Calculated properties

Task: estimate the PBEsol ΔSCF on r2SCAN+rVV10 geometries result for a surface Ir atom (bonded to H and 9 Ir; 0.1 Å above the adsorbate-free surface's top heavy atom) beside intact adsorbed AlHMe2 on bare Ir(111) (coverage 0.98 per nm²) (remark: its lab check passed, but had no case like this; at best metastable, as a reacted form is lower).
Answer: Ir 4f7/2 core-level binding energy relative to E_F (calibrated against one experimental peak) 60.52 eV and Ir 4f7/2 relative binding energy (substrate line set to zero) -0.28 eV

Q: What does PBEsol on HSE06 geometries give for fluorine at an interstitial site adjacent to a substitutional vanadium impurity at the silicon site in 4H-SiC (4H polytype, charge +1, spin 1/2, on the quasi-cubic site of Si, about C1 symmetry, nucleus: V with 1 F at 1.85 Å, 4 C at 1.91 to 2.14 Å and 3 Si at 2.52 to 2.57 Å, part of the defect and with the most spin)?
A: The atomic spin population (Voronoi partitioning) is 0.800 electrons.

Task: estimate the RPBE on rescaled r2SCAN geometries result for the Cu_Al–Cu_Al defect pair in Al in No. 225 (separated by 4.86 Å, their lattice sites by 4.88 Å, 2 host atoms adjacent to both, 108-site supercell) (remark: the same calculation in r2SCAN missed its lab check on indium's pairs in Cu and Ag; may not be converged with the k-mesh).
Answer: pair binding energy (positive when binding is favorable) 0.001 eV

Task: estimate the r2SCAN-D4/SMD//B3LYP-D4 result for the reaction in which ClO⁻ in water oxidizes the silicon–silicon bond of the Si model cluster SiH2F-SiH3 (stepwise oxidation mechanism, 3 additional explicit waters, etchant concentration 1 mol/L) (remark: this method missed its lab check; no saddle was found, so a constrained structure stands in for it).
Answer: relative Gibbs energy of TS1 (Si-O formation, 25 °C, separated reactants taken as zero) 38.3 kJ/mol

Q: What does r2SCAN+rVV10 give for tantalum at an interstitial site in rhombohedral Bi2Se3 (remark: the spin is unsure; a lower state may be missing)?
A: The number of unpaired electrons (q = +5) is 0.0, the number of unpaired electrons (q = +4) is 1, the number of unpaired electrons (q = +3) is 2, the local magnetic moment on the Ta atom in charge state +4, within its PAW sphere is 0.56 Bohr magnetons and the local magnetic moment on the Ta atom in charge state +3, within its PAW sphere is 1.01 Bohr magnetons.

Q: What does r2SCAN + T-matrix and Boltzmann transport give for interstitial Ni in α-Al2O3 in R-3c (neutral, 1e20 defects/cm³, 300 K, relaxation-time approximation) (remark: this method missed its lab check)?
A: The phonon frequency at 50% cumulative lattice thermal conductivity is 5.2 THz and the phonon mean free path at 50% cumulative thermal conductivity is 31 nm.

Q: What does DFT-r2SCAN give for N on O's site next to interstitial H in α-quartz SiO2 in P3221 (net spin 1 μB at charge +1 and 0 μB at charge 0)?
A: The configuration coordinate displacement ΔQ for the +1/0 transition is 1.74 amu^½ Å and the largest single-atom relaxation between charge states +1 and 0 is 0.16 Å.

Task: estimate the HSE06 on r2SCAN+rVV10 geometries result for an unsupported (100) nanosheet comprising 6 cationic layers of orthorhombic Pbcn-Hf0.5Zr0.5O2 (alternating Hf/Zr planes, NH replacing O at a coverage of 1 per 30 Å² per side, indexed to a 4.9 × 5.7 × 5.2 Å cell) (remark: not checked against measurements; it may have no barrier to the lower form; sensitive to the arrangement of H; only metastable; the k-mesh can miss a band edge).
Answer: electron affinity (EA) based on the bulk conduction band edge, averaged over the top and bottom surfaces 1.26 eV

Q: What does rev-vdW-DF2 give for a parallel bilayer of GaSe-type AlSe on GaSe in AbbA BccB stacking (stacking sequence read from the bottom up, capital letters denote anions, lattice-matched by strain) (remark: not checked against measurements)?
A: The valence band edge referenced to the upper vacuum level is -5.712 eV and the E_CBM w.r.t. the vacuum above the top surface is -4.104 eV.

Q: What does harmonic transition-state theory on rev-vdW-DF2 give for the reaction N2H4* → NH2NH* + H* on Ru(10-15) precovered with 2.4 Me-amd per nm² (1.69 nm² cell, Me-amd: N,N'-dimethylacetamidinate) (remark: this method missed its lab check on clean surfaces' barriers; the barrier may be too high, as the path starts above the reactants' lowest state; any barrier to entering the layer is left out)?
A: The log₁₀ of the reaction probability per gas-surface collision at 300 °C, without blocking by the layer is 0.0.

Q: What does DFT-HSE06 give for an In atom (bonded to 6 O at 2.03 to 2.39 Å; 0.9 Å from the defect's centre; 2.3 Å into the amorphous InGa3Zn2O8 from the interface) at a Ga vacancy with added H (charge +1; spin moment 1 μB; 1.4 Å into the amorphous InGa3Zn2O8 from the interface) in a stack of HfO2 on InGa3Zn2O8 (both amorphous) (remark: one small model of the interface; includes a wider rearrangement of the stack; atoms move off their sites; the passivant doesn't stay bonded at the defect)?
A: The ground-state intrinsic atomic orbital (IAO) charge on the indium atom is 1.22 e.

Q: What does r2SCAN+rVV10 give for Sb_Si substitution at the coincidence-site-lattice interface between tetragonal MoSi2(110) and a graphene bilayer (solute coverage of one atom per 0.71 nm², surface unit cells matched 4:13, relative rotation 13.9°, 2.1% and 1.8% strain on graphene) (remark: the same calculation in r2SCAN missed its lab check; an idealized interface, with no sites tried inside the graphene)?
A: The per-solute change in Griffith work of fracture with the solute retained on the graphene surface (Rice-Wang theory, negative if embrittling) is 3.29 eV and the solute-induced change in the work of separation per unit area (solute on the graphene fracture surface) is 0.75 J/m^2.

Task: estimate the PBE0-D3(BJ)//ωB97X-D3(BJ) result for the gas-phase protolysis Cu(P(CH3)3)Cp + HCl → Cu(P(CH3)3)Cl + CpH (remark: the same calculation in ωB97M-V missed its lab check on activation energies).
Answer: ΔH‡(298 K) relative to separated reactants on the singlet surface -13.3 kJ/mol

Task: estimate the r2SCAN+rVV10 result for the band of the bend of OH bonded to Hf and Ru (the higher in wavenumber of 2 such; one mode per cell) at the reacting site after the step O-H* + Ru(EtCp)(dmpd) → O-Ru(EtCp)* + Hdmpd (dmpd = 2,4-dimethylpentadienyl) on hydroxylated m-HfO2(-111) (2.3 terminal OH and 2.3 μ-OH per nm²) (slab model with a cell area of 1.3 nm²) (remark: not checked against measurements; the product may have lower forms).
Answer: absolute IR intensity A per cell (E-field perpendicular to the surface) 25 km/mol

Task: estimate the r2SCAN+rVV10 result for the reaction Si-O + HCl → Si-Cl + H-O of one molecule with one Si-O bond in amorphous SiOₓ with x = 1.75 (modelled as Si40O70) (at one 1.63 Å bond picked as typical, with the attacked Si bonded to 4 O, and the leaving O to 2 Si at an angle of 137° to the bond) (remark: barely checked against measurements; the glass is a bond-switching model; probably about 0.2 eV too low, to judge by coupled cluster on molecules).
Answer: reaction barrier measured from the free molecule and the empty glass 1.45 eV and activation energy relative to the molecule's lowest-energy state next to the bond 1.71 eV

Q: What does RPBE//rev-vdW-DF2 give for Ti(CH3)Cl3 on Al-terminated Al3Ti(110) with 17.1 preadsorbed Al atoms per nm² (periodic surface cell of 1.4 square nanometres) (remark: the same calculation in rev-vdW-DF2 missed its lab check on clean surfaces; the clean surface was searched harder than the layer; it binds differently on the clean surface)?
A: The adsorption energy penalty vs. the clean surface (positive = weaker binding) is 1.14 eV.

Q: What does r2SCAN+rVV10 give for the etch reaction PbF2(s) + 2 HBr(g) → PbBr2(g) + 2 HF(g) of crystalline PbF2 in Fm-3m?
A: The overall reaction energy per atom removed is 1.35 eV.

Q: What does DD-PBE0 on HSE06 geometries give for a substitutional oxygen dopant adjacent to a substitutional beryllium dopant in diamond (C) (charge +1, spin 1/2, about Cs symmetry, nucleus: C with 4 C at 1.53 to 1.56 Å, 2.42 Å from the atom with the most spin, mean of 2 alike)?
A: The ¹³C isotropic hyperfine parameter a_iso is 14.3 MHz, the dipolar part of the ¹³C hyperfine interaction, (A∥ − A_iso)/2 is 5.04 MHz and the atomic spin population (Voronoi partitioning) is 0.035 electrons.

Task: estimate the HSE06+D3(BJ) result for an S vacancy with added 2 F near the interface of amorphous HfO2 on monolayer MoS2 (1.5 Å into the monolayer MoS2 from interface 1) (remark: one site in one model; not checked against measurements).
Answer: binding energy (positive if bound) relative to 2 separate atoms of interstitial F 0.3 Å into the monolayer MoS2 (Fermi level at mid-gap of monolayer MoS2) 0.95 eV and binding energy (positive if bound) relative to 2 separate atoms of interstitial F 0.3 Å into the monolayer MoS2 (Fermi level at the CBM of monolayer MoS2) -1.29 eV

Q: What does r2SCAN+rVV10 on r2SCAN geometries give for an extra Ni atom in amorphous GeSe (charge +3, Fermi level at mid-gap, mean over cells' lowest sites) (remark: not checked against measurements; a learned potential made the glass; charge or spin leaves the guest in some cells)?
A: The formation energy in the Ni-rich limit (bulk Ni reference) is 0.81 eV and the solution energy relative to a free Ni atom is -4.04 eV.

Q: What does optB88-vdW//rev-vdW-DF2 give for Pt(CH3)3Cp adsorbed on Si-terminated PtSi(011) (axes b < a < c) precovered with 5.7 Cl per nm² (periodic surface cell of 1.58 square nanometres) (remark: the same calculation in rev-vdW-DF2 missed its lab check on clean surfaces)?
A: The formation energy (against Pt(CH3)3Cp(g)) is -0.60 eV.

Q: What does LAK on r2SCAN geometries give for an In atom (bonded to 5 O at 2.05 to 2.26 Å) in amorphous 3:2:1 indium-gallium-zinc oxide (melt-quench model no. 8, without defects) (remark: such values missed their lab check, which had only other elements; a learned potential made the glass)?
A: The C_Q (e²qQ/h) of ¹¹⁵In is -139 MHz.

Task: estimate the rev-vdW-DF2 + harmonic transition-state theory result for near-surface outward diffusion of atomic H in the Si-terminated TaSi2(10-12) slab (10 H per cell (9.8 nm⁻²), the most weakly bound one diffusing out from its most stable site within 2.15 Å depth to the most stable surface site while the others stay on the surface, no tunneling) (remark: not checked against measurements; metastable, as a structure with another adatom moved lies lower).
Answer: log₁₀(k/s⁻¹) at 200 °C 10.8, log₁₀(k/s⁻¹) at 300 °C 11.2 and log₁₀(k/s⁻¹) at 400 °C 11.5

Task: estimate the harmonic transition-state theory on RPBE//rev-vdW-DF2 result for the reaction Hf(NH3)Br3* → Hf(NH2)Br3* + H* on Hf/N-terminated HfN(100) (remark: the barrier may be too low, as DFT didn't follow the whole path).
Answer: log10(k_1/s⁻¹), forward step, T = 200 °C 10.3, log10(k_1/s⁻¹), forward step, T = 300 °C 10.6, log10(k_1/s⁻¹), forward step, T = 400 °C 10.8 and log10 of the reverse reaction rate per site in s⁻¹ at unit coverages and 300 °C -3.3

Q: What does HSE06 ΔSCF give for an O atom (bonded to 2 Si at 1.61 to 1.65 Å with an angle of 138°; 4.7 Å from the defect's centre; 1.0 Å into the amorphous SiO2 from the Si0.75Ge0.25/SiO2 interface at the channel's upper face) at an O vacancy with added 2 F (charge 0; 0.2 Å into the Si0.75Ge0.25 from the Si0.75Ge0.25/SiO2 interface at the channel's upper face) in a stack of HfO2/SiO2 dielectric stack on the (001) surface of Si0.75Ge0.25 constrained in plane to the Si lattice constant (remark: atoms' shifts narrowly missed their lab check; one small model of the interface; the alloy is an ordered stand-in)?
A: The ΔE_B(O 1s) relative to the same atom in the defect-free system is -0.25 eV.

Task: estimate the r2SCAN+rVV10//rev-vdW-DF2 result for the reaction NiCl2* + H* → NiCl* + HCl* on Ni-terminated δ-Ni2Si(100) (axes b < a < c) precovered with 11.5 H per nm² (periodic surface cell of 1.05 square nanometres) (remark: the same calculation in rev-vdW-DF2 missed its lab check on clean surfaces' barriers; an adsorbed state may be short-lived; the layer rearranges into a higher form than its reference, and a lower one may exist; the path's real top is probably higher; only an estimate, as no saddle converged).
Answer: reverse reaction barrier with respect to separately adsorbed products 0.74 eV

Task: estimate the LAK on r2SCAN geometries result for an O atom (bonded to 1 In, 1 Ga and 2 Zn; 2.81 Å from the defect) at an O vacancy holding one H (charge +1; as H on metal; the missing O was bonded to 2 In and 1 Ga; nearest metals Ga at 1.9 Å, In at 2.3 Å, In at 2.3 Å, Zn at 3.0 Å and In at 3.7 Å) in amorphous In-Ga-Zn oxide (In:Ga:Zn = 1:2:1) (remark: such values missed their lab check; a learned potential made the glass).
Answer: C_Q(¹⁷O) 3.86 MHz

Task: estimate the DD-RSH-CAM result for a substitutional antimony impurity at the aluminum site in Ga3AlP4 in No. 215 (ordered alloy).
Answer: zero-phonon energy for hole capture at a centre of charge +1 1.33 eV, reorganization energy for hole capture by the q = +1 defect 0.26 eV, ⟨ħω⟩ (h⁺ capture, initial q = +1) 38 meV, lower bound on the HR factor for hole capture at charge +1 7.0, classical nonradiative hole-trapping barrier (defect charge +1 before capture) 1.08 eV and peak emission energy E_em for hole capture at charge +1 (if radiative) 1.07 eV

Task: estimate the PBE0-D3(BJ)/SMD//B3LYP-D4 with 12 explicit outer waters result for the ligand exchange [Zr(OH)4(H2O)2] + C7H5NO4 → [Zr(C7H3NO4)(OH)2(H2O)2] + 2 H2O in water (ligand, in any protonation state: dipicolinate) (remark: not checked against measurements, and ωB97M-V/SMD's mean absolute error on binding constants is 2.5 log units).
Answer: decadic logarithm of K_eq at 25 °C 17.9

Q: What does DFT-HSE06 give for an O-vacancy–S complex near the SiO2/Si0.75Ge0.25(001) interface (Si0.75Ge0.25 strained to Si) (0.3 Å from interface 1 on the Si0.75Ge0.25 side) (remark: one site in one model)?
A: The net spin polarization N↑ − N↓ in charge state 0 is 0.00 Bohr magnetons, the shortest bond length of the S atom, to Si, charge state 0 is 2.120 Å and the net atomic charge on the S atom from IAO population analysis, charge state 0 is -0.37 e.

Q: What does DFT-r2SCAN give for an O atom (bonded to 3 In and 1 Zn; 3.34 Å from the defect) at interstitial H (charge -1; as a hydroxyl; nearest metals Zn at 2.5 Å, Zn at 2.7 Å, In at 2.8 Å, In at 2.8 Å and In at 2.9 Å) in amorphous InZnO_x (In/Zn = 5/1) (remark: not checked against measurements; a learned potential made the glass; it may ionize in a larger cell; metals trap two of the electrons, and in HSE06 such forms are almost never as stable as charge +1; without the cell's charged background, about 0.2 eV higher per unit of positive charge; with the core hole its sign may differ)?
A: The initial-state oxygen 1s core-electron binding energy minus its mean value in the film without defects is 0.27 eV and the O 1s binding energy shift without final-state effects, relative to the same atom in the absence of the defect is 0.01 eV.

Task: estimate the rev-vdW-DF2 result for CF2C(O)CHC(CF)O on the Al/Cu-terminated η2-CuAl(001) surface, with a the longest and b the shortest cell axis (remark: this method missed its lab check).
Answer: formation energy referenced to gas-phase H2O, CH4, HF and H2 7.25 eV